ε-SnAg3, -0.75% biaxial strain parallel to (001) by GGA-PBE (remark: doubtful) -> strain energy 0.664 meV per atom
4H-SiC, -1.2% biaxial strain parallel to (0001) by EDIP (force field) -> strain energy 4.851 meV per atom, average of the two in-plane principal stresses (tension taken as positive) -6.329 GPa
AgNaSe (space group P4/nmm), (001) biaxial strain, ε_∥ = +1.5%, ε_⊥ = 0 by GGA-PBE -> strain energy 2.356 meV per atom, average of the two in-plane principal stresses (tension taken as positive) 1.068 GPa
layered perovskite RuSr2O4 (space group I4/mmm), -0.8% biaxial strain parallel to (001) by MACE-MPA-0 (machine-learned potential) -> strain energy 1.061 meV per atom, average of the two in-plane principal stresses (tension taken as positive) -1.569 GPa
TiZrBa2O6 (space group P4mm), -2% biaxial strain parallel to (110) by PET-OMAD-S (machine-learned potential) -> strain energy 10.15 meV per atom, average of the two in-plane principal stresses (tension taken as positive) -6.201 GPa
AlBN2 (space group P-4m2), +2.4% shear strain between [100] and [001] by r²SCAN -> strain energy 3.288 meV per atom, σ_shear 5.435 GPa
BaLi4N2 (space group I41/amd), +1% biaxial strain parallel to (110) by PET-OMat-S (machine-learned potential) -> strain energy 0.756 meV per atom, average of the two in-plane principal stresses (tension taken as positive) 0.804 GPa
beta-cristobalite SiO2 (space group Fd-3m), +1% biaxial strain parallel to (110) by PW91 -> strain energy 2.607 meV per atom, average of the two in-plane principal stresses (tension taken as positive) 2.364 GPa
Ge5SiN8 (space group Pm), +1% uniaxial strain along [010] by GGA-PBEsol -> strain energy 1.403 meV per atom, tension-positive uniaxial stress 3.771 GPa
TiGe2O6 (space group C2), -1% biaxial strain parallel to (010) by SevenNet-l3i5 (machine-learned potential) -> strain energy 0.589 meV per atom, average of the two in-plane principal stresses (tension taken as positive) -0.572 GPa
Al4SbPAs2 (space group Pm), (001) biaxial strain, ε_∥ = -3%, ε_⊥ = 0 by GGA-PBE -> strain energy 23.59 meV per atom, average of the two in-plane principal stresses (tension taken as positive) -5.487 GPa
Mo2SSe3 (space group P-6m2), -0.75% biaxial strain parallel to (0001) by PET-MAD-S 1.6+D3(BJ) (machine-learned potential) -> strain energy 1.428 meV per atom, average of the two in-plane principal stresses (tension taken as positive) -1.557 GPa
GaInP2 (space group Pmn21), sheared by +4.5% between the [001] and [100] axes by PET-OMAD-S+D3(BJ) (machine-learned potential) -> strain energy 4.213 meV per atom, σ_shear 1.346 GPa
GeSi3O8 (space group Immm), sheared by +4.5% between the [010] and [100] axes by rigid-ion Morse (force field) -> strain energy 9.607 meV per atom, σ_shear 7.977 GPa
NiSi2 (space group Fm-3m), +3% biaxial strain in the (001) plane, other dimensions held by PET-MAD-S 1.6 (machine-learned potential) -> strain energy 22.68 meV per atom, average of the two in-plane principal stresses (tension taken as positive) 8.312 GPa
MnB2 (space group P6/mmm), +3% biaxial strain in the (0001) plane by SevenNet-l3i5 (machine-learned potential) -> strain energy 15.51 meV per atom, average of the two in-plane principal stresses (tension taken as positive) 11.47 GPa
GaIn3Se4 (space group P3m1), +2% biaxial strain parallel to (0001) by PET-OMAD-S+D3(BJ) (machine-learned potential) -> strain energy 5.542 meV per atom, average of the two in-plane principal stresses (tension taken as positive) 1.612 GPa
AlGaLi2O4 (space group Pc), +1% biaxial strain parallel to (001) by GGA-PBEsol -> strain energy 0.843 meV per atom, average of the two in-plane principal stresses (tension taken as positive) 1.614 GPa
NbTaO5 (space group Pmn21), +0.5% strain applied along the [010] axis by MACE-MPA-0 (machine-learned potential) -> strain energy 0.228 meV per atom, tension-positive uniaxial stress 0.997 GPa
HfTi3AlN3 (space group P-3m1), +2.4% uniaxial strain along [0001] by DFT-LDA -> strain energy 6.321 meV per atom, tension-positive uniaxial stress 7.377 GPa
Mo5B6 (space group Cmmm), +3% biaxial strain parallel to (001) by MACE-MPA-0 (machine-learned potential) -> strain energy 33.30 meV per atom, average of the two in-plane principal stresses (tension taken as positive) 17.11 GPa
GaInO3 (space group Cm), uniaxially strained by +2% along [010], zero transverse strain by PET-MAD-S 1.6 (machine-learned potential) -> strain energy 3.883 meV per atom, tension-positive uniaxial stress 5.103 GPa
Ga5InN6 (space group Cm), +0.5% biaxial strain parallel to (001) by SevenNet-0 (machine-learned potential) -> strain energy 0.533 meV per atom, average of the two in-plane principal stresses (tension taken as positive) 1.370 GPa
VCrB7C (space group Pm), +0.75% biaxial strain in the (001) plane by MACE-MPA-0 (machine-learned potential) -> strain energy 1.485 meV per atom, average of the two in-plane principal stresses (tension taken as positive) 4.128 GPa